First-principles data

At the DD-PBE0 on HSE06 geometries level, interstitial C next to interstitial F in diamond cubic Si in Fd-3m (charge 0, spin 1/2, about Cs symmetry, nucleus: Si with 1 F at 1.66 Å, 1 C at 1.79 Å and 2 Si at 2.31 Å, 1.79 Å from the atom with the most spin) (remark: sensitive to the k-mesh; the isotropic part lacks core polarization) shows an isotropic part of the ²⁹Si hyperfine tensor of 31.3 MHz and a silicon-29 dipolar hyperfine coupling constant (A∥ − A$_{iso}$)/2 of -0.17 MHz.